Q: What does DFT-PBEsol give for CaV₂O₆ (C2/m) ((001) in-plane biaxial strain of +1.2%)?
A: The calculated direct gap Eg,dir is 2.788 eV.

Q: What does hybrid DFT (HSE06) give for Hg₂Tl₄SeS (P2/m)?
A: The calculated energy gap is 0.00 eV.

Q: What does PET-MAD-S 1.6 (machine-learned potential) give for Nb₂MoIr (P4/mmm) (remark: without LO-TO splitting)?
A: The highest-frequency Γ mode without LO–TO splitting is 234 1/cm.

Q: What does DFT (r2SCAN) give for anatase TiO2 (I41/amd) (-1.5% uniaxial strain along [100]) (remark: doubtful: two programs disagree under PBEsol)?
A: The optical reflectance for 589 nm light is 20.13 % and the optical extinction coefficient at a wavelength of 193 nm is 1.046.

Task: estimate the DFT (r2SCAN) result for ZrNbAg₆ (Amm2).
Answer: atomic volume 18.1 Å³ per atom

Task: estimate the DFT (r2SCAN) result for Ba2PbZr3O9 (C2).
Answer: shortest Zr–neighbor distance in the first coordination shell 2.047 angstrom and maximum first-shell bond length around zirconium 2.169 angstrom

Task: estimate the rev-vdW-DF2 result for Sb₄Te₃ (R-3m) (-2.25% biaxial strain parallel to (0001), zero out-of-plane strain).
Answer: strain-induced change in total energy 11.07 meV atom⁻¹ and mean in-plane stress (negative in compression) -2.530 GPa

Task: estimate the DFT (r2SCAN) result for Zr2Mo2CN3 (Imm2) (-0.5% uniaxial strain along [010]).
Answer: atomic volume 11.4 Å³ per atom

Q: What does hybrid DFT (HSE06) give for NaLi2Rh3S6 (R-3) (+0.8% uniaxial strain along [0001])?
A: The me* is 0.56 m₀.

Task: estimate the DFT-PBEsol result for AlB2-type VB₂ (in the unit cell of MnB₂).
Answer: mean nearest-neighbour (NN) spacing 1.899 angstrom and average V-site bond length (12 nearest neighbors) 2.247 angstrom

Q: What does AM05 give for InGa₃Sb₂As₂ (P3m1)?
A: The ΔHf is -0.15 eV atom⁻¹.

Task: estimate the DFT-PBEsol result for Hf3TiC2S2 (P-6m2).
Answer: density of states within about 0.4 eV of the Fermi energy 0.227 states/eV per atom and E − E(P3m1 ordering) 2.086 meV atom⁻¹

Task: estimate the DFT (r2SCAN) result for In2AlSb3 (Imm2).
Answer: hole conductivity effective mass (directional harmonic mean) 0.098 m₀

Task: estimate the HISS+SOC result for Pb₂Lu₂O₅ (P4/mmm) (in the unit cell of Ba₂Lu₂O₅).
Answer: elastic stiffness constant C44 22.37 GPa

Task: estimate the PET-MAD-S 1.6 (machine-learned potential) result for HgGe₃C₂ (P3m1).
Answer: atomic volume 16.9 Å³ per atom

Q: What does DFT (r2SCAN) give for CoGe₂ (I4/mcm)?
A: The density of states within about 0.2 eV of the Fermi energy is 0.395 states/eV per atom, the polycrystalline shear modulus in the Voigt-Reuss-Hill approximation is 76.81 GPa, the Hill-averaged Young's modulus is 197.1 GPa, the elastic stiffness constant C11 is 312.1 GPa, the elastic stiffness constant C12 is 67.77 GPa and the elastic stiffness constant C13 is 81.99 GPa.